Computed values

r2SCAN+rVV10 predicts that wurtzite-structure Zn0.67Mg0.33O with 4.17% cation-site occupancy by aluminum and 2.08% charge-compensating metal-site vacancies (stress-free, Zn29Mg16Al2O48 SQS supercell, one configuration) (remark: not checked against measurements) has a lattice constant a of 3.233 angstrom and a unit-cell edge c of 5.143 angstrom.
DFT (PBEsol) predicts that Si-doped polar orthorhombic Hf0.5Zr0.5O2 (Pca2₁) with Si on 6.25% of cation sites ((001) film, biaxial strain ε = -3%, one quasi-random cation arrangement in a Hf15Zr15Si2O64 cell) (remark: not checked against measurements) has a lattice constant a of 5.124 angstrom, a unit-cell dimension along the b axis of 4.867 angstrom and a unit-cell edge c of 5.142 angstrom.
r2SCAN+rVV10 predicts that Hf0.5Zr0.5O2:Ca (Pca2₁, 3.12% cation-site substitution, 1.56% of O sites vacant for charge balance) ((001) film, biaxial strain ε = +2%, one quasi-random cation arrangement in a Zr16Hf15CaO63 cell) (remark: not checked against measurements) has a lattice constant a of 5.358 angstrom, a unit-cell dimension along the b axis of 5.146 angstrom and a unit-cell edge c of 5.025 angstrom.
DFT-LDA predicts that perovskite CaTiO3 with 2 interstitial H and 1 Ca vacancy in 8 formula units (lowest arrangement found, stress-free, space group P1, pseudocubic axes a ≤ b ≤ c) (remark: not checked against measurements) has an a of 3.754 angstrom, a length of lattice vector b of 3.771 angstrom, a cell parameter along the c axis of 3.773 angstrom, a V/f.u. of 53.42 Å³, a mean bridging-anion bond angle between neighbouring octahedra of 151.6 deg and a maximum angular distortion of the unit cell from 90° of 1.0 deg.